r²SCAN predicts that NaRa4Sb3O12 (space group Im-3m) has a highest nuclear quadrupole resonance frequency of antimony of 131 MHz.
r2SCAN+rVV10 predicts that Cs2NaErCl6 (space group Fm-3m) has a highest nuclear quadrupole resonance frequency of chlorine of 3.36 MHz.